First-principles data

compound & space group & functional & real part of the dielectric function at 633 nm & imaginary relative permittivity (2nk) at 633 nm \\
\hline
HfZrNiRh & F-43m & r2SCAN & -4.1 & 8.5 \\
Zr$_4$AgIn & Cmmm & r2SCAN & -0.87 & 21 \\
RhBi3 & Im-3 & r2SCAN+rVV10 & -2.4 & 33 \\
Pd2CuAl & P4/mmm & r2SCAN & -8.0 & 14 \\
Au$_3$In$_2$Bi$_2$ & C2/m & r2SCAN+rVV10 & -20 & 22 \\
Cs$_2$PbF$_5$ & Immm & r2SCAN & 2.0 & 0.03 \\
Sr$_2$Pt$_3$AuGe$_4$ & P$\bar{4}$m2 & r2SCAN & -9.5 & 14 \\
Heusler Co$_2$TaGa & - & r2SCAN & 24 & 11 \\
Ca$_4$RhPt & C2/c & r2SCAN & -4.3 & 12 \\
SrAg4Al6 & P-6m2 & r2SCAN & -14 & 23 \\
Y$_2$Au$_3$Zn$_2$ & Cmcm & r2SCAN & -12 & 13 \\
Ir2PdZn9 & P4/mmm & r2SCAN & -10 & 7.8 \\
thiospinel NiCo$_2$S$_4$ & - & r2SCAN & 6.7 & 20 \\
CaAg10In2 & Fmmm & r2SCAN & -19 & 9.8 \\
Y$_6$Pd$_2$In & Immm & r2SCAN & -3.7 & 17 \\
YPdAuIn & F$\bar{4}$3m & r2SCAN & -11 & 7.8 \\
Ti$_3$MoRh$_2$ & P4/mmm & r2SCAN & -2.5 & 29 \\
Ba2NiRhIn4 & Amm2 & r2SCAN & -3.1 & 12 \\
IrGe & P63/mmc & r2SCAN & -11 & 20 \\
Au$_2$SbSe & R$\bar{3}$m & r2SCAN & -12 & 20 \\
TmPtSn & P$\bar{6}$2m & r2SCAN & 5.0 & 22 \\
Cu$_{15}$AuZn$_4$ & P4/mmm & r2SCAN & -14 & 4.7 \\
Zr$_4$PtC$_2$ & Cmcm & r2SCAN & 0.19 & 14 \\
Pd & - & r2SCAN & -17 & 19 \\
LaPtSn$_3$ & Cmmm & r2SCAN & 3.9 & 20 \\
Ba$_2$Zn$_2$Sn & Cmmm & r2SCAN & -1.4 & 9.8 \\
Rh$_5$Ir$_4$Pt & P4/mmm & r2SCAN & -32 & 37 \\
SrHfRh & P4/nmm & r2SCAN & 1.4 & 17 \\
HfRhPdGa & F$\bar{4}$3m & r2SCAN & 3.0 & 8.3 \\
LaSbO & C2/m & r2SCAN & 3.9 & 4.2 \\
YNiGe$_3$ & I4mm & r2SCAN & -3.9 & 29 \\
WRh$_2$Pt & I4/mmm & r2SCAN & 13 & 39 \\